Computed values

Formula  Symmetry  Method  Near-Fermi-level density of states (DOS, window half-width ≈ 0.2 eV) [states/eV per atom]
Cu2SnHfO4  Cm  revTPSS  0.217